Crystal & Symmetry & Method & Width of the central 80% of the occupied Au d states [eV] \\
\hline
AuSn$_{2}$P$_{2}$ & R$\bar{3}$m, rhombohedral & r2SCAN & 2.06 \\